the gas-phase dissociative ionization e⁻ + W(CF3)F5 → W(CF3)F4⁺ (rearranged) + F + 2 e⁻ | B2GP-PLYP-D3(BJ)//ωB97X-D3(BJ) (remark: not checked against measurements) | thermochemical reaction threshold ΔE(0 K): 13.36 eV
amorphous ternary oxide containing indium and zinc in a mole ratio of 1 to 1, O atom (of a hydroxyl; neighbours In at 2.15 Å (which has 6 O), In at 2.24 Å (5 O), In at 2.36 Å (6 O); H at 1.065 Å; 1.06 Å from the defect) at interstitial H (charge +1; as a hydroxyl; nearest metals In at 2.6 Å, In at 2.6 Å, In at 2.7 Å, In at 2.8 Å and In at 2.8 Å), broadening of 1 eV, energy axis shifted so the ZnO peak matches experiment | r2SCAN with half a core hole (remark: not checked against measurements; a learned potential made the glass; includes a lasting rearrangement of the glass) | maximum cross-section σ_max of the 1st of 3 O K-edge absorption peaks: 0.87 Mb | maximum cross-section σ_max of O K-edge absorption peak 2 of 3: 0.84 Mb | O K-edge absorption cross section at the 3rd of 3 peaks: 1.33 Mb
O-site N dopant in amorphous InGaZnO (In/Ga/Zn = 10/1/1), charge state -1, nitride ion, bond lengths N–Ga 1.86 Å and N–In 2.05, 2.13 and 2.30 Å | r²SCAN (remark: a learned potential made the glass) | highest harmonic frequency from a partial Hessian of the defect atoms only: 775 1/cm | Bader charge on that N atom: -1.54 e
aqueous conversion of [RuO2F(OH)(H2O)] (trigonal bipyramidal, triplet) to [RuO2F(OH)(H2O)] (trigonal bipyramidal, singlet) | PBE0-D3(BJ)/SMD//B3LYP-D4 with no outer waters (remark: not checked against measurements) | standard Gibbs free energy change at 25 °C: 11.0 kJ/mol
a free-standing (100) film of 6 cation layers cut from polar orthorhombic (Pca21) HfO2, polar axis c, 1×2 cell, bare, doped with 2 Y for Hf and 1 O vacancy per 51 Å² cell, dopants in the outermost cation layer | one-shot HSE06 on r2SCAN+rVV10 orbitals and geometries (remark: not checked against measurements; the doped film is only metastable; the k-mesh can miss a band edge) | ionisation energy I for the face near the dopant sites: 7.26 eV | VBM depth below the far-side vacuum level: 8.45 eV | electron affinity E_ea of the film face nearer the dopant atoms: 1.97 eV | χ (surface far from the dopants): 3.16 eV | theoretical E_g (counting any surface states): 5.3 eV
a-Ta2O5 (4.7 OH/nm²), reaction [C2H5O]* + MoO2Cl2 → Cl* + [C2H5O]MoO2Cl at a full inhibitor layer of ethanol (bound by EtOH + OH* → C2H5O* + H2O; 4.7 per nm²), less one molecule per cell,, 1.27 nm² supercell | HSE06-D3(BJ)//r2SCAN+rVV10 (remark: not checked against measurements; one patch of a glass that a learned potential made; the slab has a lower form) | reaction energy from the separated reactants to the separated products: 0.15 eV
ZrO2 (Pca2₁), (111) orientation, -1% biaxial strain, uniform P reversal, +P → tetragonal → -P | LDA (remark: the same calculation in r2SCAN+rVV10 missed its lab check; real films switch at far lower fields) | intrinsic coercive field from the maximum slope of the switching path, forward: 10.7 MV/cm | theoretical intrinsic coercivity from the steepest slope of the polarization-reversal path, backward: 10.7 MV/cm
the aqueous conversion of [SbF2(OH)(H2O)2] (distorted square pyramidal, singlet) to [SbF2(OH)] (trigonal pyramidal, singlet), balanced by liquid water | LC-ωPBE-D3(BJ)/SMD//B3LYP-D4 with no outer waters (remark: not checked against measurements) | standard Gibbs free energy change at 25 °C: -21.8 kJ/mol